* HfO2 (amorphous, 6.7 surface F per nm²), tricarbonyl(trimethylenemethane)ruthenium adsorbed on a full inhibitor layer of butanethiol (bound by BuSH + F* → C4H9S* + HF; 4.2 per nm²), less one molecule per cell,, slab cell with a surface area of 1.19 nm²: transition-state theory on rev-vdW-DF2//r²SCAN+rVV10 (remark: not checked against measurements; one patch of a glass that a learned potential made; the slab has a lower form; with estimated vibrations) Arrhenius activation energy E_a,des for desorption of the intact molecule, T = 250 °C 0.52 eV, log10(k_des/s⁻¹) for molecular desorption at 150 °C 11.3, log10(k_des/s⁻¹) for molecular desorption at 250 °C 12.5